First-principles data

crystal; space group; system; functional; remark; result
NiGeO2; P21/c; -; r²SCAN+U; -; "modulus of rigidity 22 GPa; Young's modulus of elasticity 53 GPa"
VSe5; P-1; -; r²SCAN+rVV10; the magnetic order is undecided; "largest local moment 1.14 Bohr magnetons; magnetization 0.00 T; magnitude of the spin polarisation of the Fermi-level density of states 0.00 %; energy of the lowest non-ferromagnetic order relative to the ferromagnetic state -2 meV per magnetic atom"
ZnBeSi2N4 (110); I-4; -; r²SCAN+rVV10; -; surface energy γ 2.7 J m⁻²
PbTb2Te4 (001); P2/m; -; r²SCAN+rVV10; -; surface energy γ 0.3 J m⁻²
MgGaAlO4; P4122; -; hybrid DFT (HSE06); -; theoretical band gap 5.6 eV
Nb5Te4; I4/m; -; DFT (PBEsol); -; theoretical band gap 0.0 eV
CuAlSnSe4; I-4; -; DFT (r2SCAN); -; "density ρ 4.96 g/cm^3; decomposition energy ΔEd (compound minus competing phases) 5 meV per atom; cohesive energy of the solid 3.59 eV atom⁻¹"
ordered Sn0.5Ge0.25Si0.25; I-42d; magnesium at an interstitial site (Mg_{i}); the study of a defect (r²SCAN, against HSE06's band edges); -; "defect formation energy at mid-gap under the most favorable growth conditions 1.68 eV; interstitial formation energy at mid-gap (elemental reference) 1.15 eV"
SrCu3O4; Cmmm; -; DFT (r2SCAN); -; net magnetization 0.0 μ_B/atom
Pd2CdSi; P21; -; DFT (r2SCAN); -; E_form -0.4 eV atom⁻¹
LiSn3Te4; I4/mmm; -; r²SCAN+rVV10; -; V/N 30 Å³ per atom
beta1-K2UF6 (10-10); -; -; r²SCAN+rVV10; -; surface energy γ 0.5 J m⁻²
Sc2Rh6P; Fm-3m; interstitial B; DFT (r2SCAN); -; "binding energy Eb of one inserted B atom -0.19 eV; volume occupied by a single inserted B atom 9.3 Å3; change in total magnetization of the cell upon insertion of one B atom 0.00 Bohr magnetons"
Lu2Ni2GaGe3; Amm2; -; DFT (r2SCAN); -; V/N 17 Å³ per atom
ThRu2P2; Pnma; -; DFT (r2SCAN); -; "density ρ 10.03 g/cm^3; decomposition energy ΔEd (compound minus competing phases) -32 meV per atom; cohesive energy of the solid 6.20 eV atom⁻¹"
AgHg8Zn7O16; P-1; -; r²SCANh; -; "largest local moment 0.47 Bohr magnetons; magnetization 0.00 T"